Computed values

Zn₅HgS₆ [P3m1] | LDA | hole mass (harmonic mean over directions) 0.483 m_e | shear modulus (Hill average) 31.70 GPa | Young's modulus (Hill average) 84.17 GPa | elastic constant C11 121.6 GPa | elastic constant C12 61.06 GPa